| compound | symmetry | system | theory | remark | workfunction [eV] |
|---|---|---|---|---|---|
| SrPtIn | P213 | (001) surface, 14.0 Å film | HSE06 hybrid DFT | - | 3.54 |
| CaAu2Al | Pnma | (100) facet, 7.5 Å film | vdW-DF2 | - | 4.46 |
| YCuBC | P4/nmm | (100) facet, 8.9 Å film | r2SCAN meta-GGA | - | 3.67 |
| VIr2Al8 | Immm | (001) facet, 11.1 Å film | TM | - | 4.66 |
| Ta2WAl | P4/mmm | (110) facet, 9.4 Å film | r2SCAN+SOC | - | 4.96 |
| RuPt3 | - | (110) thin film, about 10 Å thick ({100} on the underlying cubic axes), with Ni for the outermost Pt | r2SCAN meta-GGA | doubtful | 4.65 |
| Fe4CoPt2Ni | P4mm | (110) surface, 7.5 Å film | DFT (PBEsol) | - | 4.96 |
| PtAg | - | (110) thin film, about 8 Å thick ({100} on the underlying cubic axes), with Au for the outermost Ag | DFT (PBEsol) | - | 5.42 |